Computed values

Y3IrRhPtZn3 (space group P3), Ag substituting for Rh, 1 in 6 / r2SCAN meta-GGA / density of states N(E) averaged over approximately E_F ± 0.4 eV 0.535 states/eV per atom
La2Pd3AuSb4 (space group P-4m2, no. 115), neutral antimony-site vacancy (site 2 of 3), 30-atom cell / r2SCAN meta-GGA / density of states N(E) averaged over approximately E_F ± 0.4 eV 0.383 states/eV per atom